Within transition-state theory on rev-vdW-DF2//r²SCAN+rVV10, the reaction [C5H7O2]* + Ru(chd)(CO)3 → [C5H7O2]Ru(chd)(CO)2* + CO (Ru(chd)(CO)3 = tricarbonyl(1,3-cyclohexadiene)ruthenium) at a full inhibitor layer of acetylacetone (enol) (bound by Hacac → C5H7O2* + ½ H2; 3.4 per nm²), less one molecule per cell, on bare TiN(100) (1.78 nm² cell, gas at 10 Pa) (remark: not checked against measurements; from a constrained structure, not a true saddle; its electronic state is in doubt; the final products' energy is unknown; with estimated vibrations) is found to have a log₁₀ of the net reaction rate per surface site (s⁻¹) at 150 °C, side reactions ignored of -28.3, a log₁₀ of the net reaction rate per surface site (s⁻¹) at 250 °C, side reactions ignored of -23.2 and a log₁₀ of the net reaction rate per surface site (s⁻¹) at 350 °C, side reactions ignored of -19.8.
Within transition-state theory on ωB97M-V//r²SCAN+rVV10, the reaction [C4H7O2]* + Mo(CO)6 → [C4H7O2]Mo(CO)5* + CO at a full inhibitor layer of butanoic acid (bound by nPrCOOH + OH* → C4H7O2* + H2O; 3.4 per nm²), less one molecule per cell, on amorphous SiO2 surface with an OH density of 4.1 nm⁻² (1.45 nm² periodic slab, gas held at 10 Pa) (remark: not checked against measurements; a higher saddle may lie on the way; an unconfirmed saddle; one patch of a glass that a learned potential made; the slab has a lower form; with estimated vibrations) is found to have a log₁₀ of the net reaction rate per surface site (s⁻¹) at 150 °C, side reactions ignored of -6.2, a log₁₀ of the net reaction rate per surface site (s⁻¹) at 250 °C, side reactions ignored of -4.9 and a log₁₀ of the net reaction rate per surface site (s⁻¹) at 350 °C, side reactions ignored of -4.0.
Within transition-state theory on r²SCAN+rVV10, the reaction AlMe2(OiPr) → AlMe(OiPr)* + Me* (AlMe2(OiPr) = isopropoxodimethylaluminium) at a full inhibitor layer of acetylacetone (enol) (bound by Hacac → C5H7O2* + ½ H2; 2.7 per nm²), less one molecule per cell, on bare Cu(111) (1.48 nm² cell, gas at 10 Pa) (remark: not checked against measurements; a lower path may exist; from a constrained structure, not a true saddle; the inhibitors move aside, over an unknown barrier; the product can fall back, so it assumes a further step that takes 1 s; with estimated vibrations) is found to have a log₁₀ of the net reaction rate per surface site (s⁻¹) at 150 °C, side reactions ignored of -7.0, a log₁₀ of the net reaction rate per surface site (s⁻¹) at 250 °C, side reactions ignored of -5.7 and a log₁₀ of the net reaction rate per surface site (s⁻¹) at 350 °C, side reactions ignored of -4.9.
Within transition-state theory on HSE06-D3(BJ)//r²SCAN+rVV10, the reaction O-H* + HfCp(NMe2)3 → O-Hf(C5H5)(NMe2)2* + HNMe2 (HfCp(NMe2)3 = (cyclopentadienyl)tris(dimethylamido)hafnium) at a full inhibitor layer of aniline (bound by aniline + OH* → C6H6N* + H2O; 4.2 per nm²), less one molecule per cell, on amorphous HfO2 surface with an OH density of 6.7 nm⁻² (1.19 nm² periodic slab, gas held at 10 Pa) (remark: not checked against measurements; a surface atom is drawn up, over an unknown barrier; an unconfirmed saddle; one patch of a glass that a learned potential made; with estimated vibrations) is found to have a log₁₀ of the net reaction rate per surface site (s⁻¹) at 150 °C, side reactions ignored of -15.5, a log₁₀ of the net reaction rate per surface site (s⁻¹) at 250 °C, side reactions ignored of -13.5 and a log₁₀ of the net reaction rate per surface site (s⁻¹) at 350 °C, side reactions ignored of -12.2.
The reaction AlMe2(OiPr) → C5H12AlO* + H* (by C-H scission; AlMe2(OiPr) = isopropoxodimethylaluminium) on bare Mo(110) slab (1.12 nm² periodic slab, gas held at 10 Pa) was studied in transition-state theory on r²SCAN+rVV10 (remark: this method missed its lab check on sticking probabilities; a lower path may exist; other bonds change too; with estimated vibrations), where its log₁₀ of the net reaction rate per surface site (s⁻¹) at 150 °C, side reactions ignored equals 4.4, its log₁₀ of the net reaction rate per surface site (s⁻¹) at 250 °C, side reactions ignored equals 4.3, its log₁₀ of the net reaction rate per surface site (s⁻¹) at 350 °C, side reactions ignored equals 4.3 and its log₁₀ of the net reaction rate per surface site (s⁻¹) at 450 °C, side reactions ignored equals 4.3.
Within transition-state theory on HSE06-D3(BJ)//r²SCAN+rVV10, the reaction [C2H3O2]* + Ru(C6H6)(chd) → [C2H3O2]Ru(C6H6)* + chd (Ru(C6H6)(chd) = (benzene)(1,3-cyclohexadiene)ruthenium) at a full inhibitor layer of acetic acid (bound by AcOH + NH2* → C2H3O2* + NH3; 4.3 per nm²) on amorphous Si3N4 with 4.3 NH2 and 4.3 NH per nm² (1.16 nm² cell, gas at 10 Pa) (remark: not checked against measurements; from a constrained structure, not a true saddle; its edge-sharing tetrahedra may be unusually reactive; one patch of a glass that a learned potential made; the slab has a lower form; the true top may be higher; with estimated vibrations) is found to have a log₁₀ of the net reaction rate per surface site (s⁻¹) at 150 °C, side reactions ignored of -34.6, a log₁₀ of the net reaction rate per surface site (s⁻¹) at 250 °C, side reactions ignored of -28.1 and a log₁₀ of the net reaction rate per surface site (s⁻¹) at 350 °C, side reactions ignored of -23.7.
Within transition-state theory on r²SCAN+rVV10, the reaction [C8H17S]* + MoCl5 → Cl* + [C8H17S]MoCl4 at a full inhibitor layer of 1-octanethiol (bound by OctSH + OH* → C8H17S* + H2O; 4.5 per nm²) on amorphous Al2O3 surface with an OH density of 7.2 nm⁻² (1.11 nm² periodic slab, gas held at 10 Pa) (remark: not checked against measurements; from a constrained structure, not a true saddle; one patch of a glass that a learned potential made; the separated products may be too high; the slab has a lower form; the top may be a constrained point on the way into the layer; with estimated vibrations) is found to have a log₁₀ of the net reaction rate per surface site (s⁻¹) at 250 °C, side reactions ignored of -3.2, a log₁₀ of the net reaction rate per surface site (s⁻¹) at 400 °C, side reactions ignored of -2.6 and a log₁₀ of the net reaction rate per surface site (s⁻¹) at 550 °C, side reactions ignored of -2.2.
The reaction AlMe2(OiPr) → AlMe(OiPr)* + Me* (AlMe2(OiPr) = isopropoxodimethylaluminium) at a full inhibitor layer of acetic acid (bound by AcOH → C2H3O2* + ½ H2; 7.6 per nm²) on bare Ru(0001) (1.57 nm² cell, gas at 10 Pa) was studied in transition-state theory on rev-vdW-DF2//r²SCAN+rVV10 (remark: not checked against measurements; from a constrained structure, not a true saddle; the final products' energy is unknown; with estimated vibrations), where its log₁₀ of the net reaction rate per surface site (s⁻¹) at 150 °C, side reactions ignored equals -46.3, its log₁₀ of the net reaction rate per surface site (s⁻¹) at 250 °C, side reactions ignored equals -37.9 and its log₁₀ of the net reaction rate per surface site (s⁻¹) at 350 °C, side reactions ignored equals -32.2.
The reaction N-H* + PCl3 → N-PCl2* + HCl on amorphous Si2N2O (1.7 NH2/nm², 3.4 OH/nm², 3.4 NH/nm²) (1.18 nm² periodic slab, gas held at 10 Pa) was studied in transition-state theory on ωB97M-V//r²SCAN+rVV10 (remark: r2SCAN+rVV10 missed its lab check on sticking probabilities; its edge-sharing tetrahedra may be unusually reactive; one patch of a glass that a learned potential made; the adsorbed by-product has given its proton to another atom; the saddle covers only part of the step; the slab has a lower form), where its log₁₀ of the net reaction rate per surface site (s⁻¹) at 150 °C, side reactions ignored equals -8.4, its log₁₀ of the net reaction rate per surface site (s⁻¹) at 250 °C, side reactions ignored equals -7.0, its log₁₀ of the net reaction rate per surface site (s⁻¹) at 350 °C, side reactions ignored equals -6.0 and its log₁₀ of the net reaction rate per surface site (s⁻¹) at 450 °C, side reactions ignored equals -5.3.
Within transition-state theory on r²SCAN+rVV10, the reaction Hf(OtBu)4 → Hf(OtBu)3* + OtBu* (Hf(OtBu)4 = tetrakis(tert-butoxo)hafnium) at a full inhibitor layer of ethanol (bound by EtOH → C2H5O* + ½ H2; 6.7 per nm²) on bare W(110) slab (1.48 nm² periodic slab, gas held at 10 Pa) (remark: not checked against measurements; from a constrained structure, not a true saddle; the final products' energy is unknown; with estimated vibrations) is found to have a log₁₀ of the net reaction rate per surface site (s⁻¹) at 150 °C, side reactions ignored of -80.5, a log₁₀ of the net reaction rate per surface site (s⁻¹) at 250 °C, side reactions ignored of -66.5 and a log₁₀ of the net reaction rate per surface site (s⁻¹) at 350 °C, side reactions ignored of -57.0.
The reaction [C6H6N]* + HfCl4 → Cl* + [C6H6N]HfCl3 at a full inhibitor layer of aniline (bound by aniline + OH* → C6H6N* + H2O; 2.7 per nm²), less one molecule per cell, on amorphous MoO3, OH coverage 4.1 nm⁻² (native MoOx model) (1.46 nm² periodic slab, gas held at 10 Pa) was studied in transition-state theory on HSE06-D3(BJ)//r²SCAN+rVV10 (remark: not checked against measurements; a structure isn't fully relaxed; no saddle was found; one patch of a glass that a learned potential made; the products lie above the transition state; with estimated vibrations), where its log₁₀ of the net reaction rate per surface site (s⁻¹) at 150 °C, side reactions ignored equals -8.2, its log₁₀ of the net reaction rate per surface site (s⁻¹) at 250 °C, side reactions ignored equals -5.2 and its log₁₀ of the net reaction rate per surface site (s⁻¹) at 350 °C, side reactions ignored equals -3.5.
The reaction [C4H9S]* + Ru(tmm)(CO)3 → [C4H9S]Ru(tmm)(CO)2* + CO (Ru(tmm)(CO)3 = tricarbonyl(trimethylenemethane)ruthenium) at a full inhibitor layer of butanethiol (bound by BuSH + OH* → C4H9S* + H2O; 3.0 per nm²) on hydroxylated monoclinic ZrO2(-111), with 4.5 bridging OH per nm² (1.33 nm² cell, gas at 10 Pa) was studied in transition-state theory on rev-vdW-DF2//r²SCAN+rVV10 (remark: not checked against measurements; an unconfirmed saddle; with estimated vibrations), where its log₁₀ of the net reaction rate per surface site (s⁻¹) at 150 °C, side reactions ignored equals -14.3, its log₁₀ of the net reaction rate per surface site (s⁻¹) at 250 °C, side reactions ignored equals -11.7 and its log₁₀ of the net reaction rate per surface site (s⁻¹) at 350 °C, side reactions ignored equals -9.9.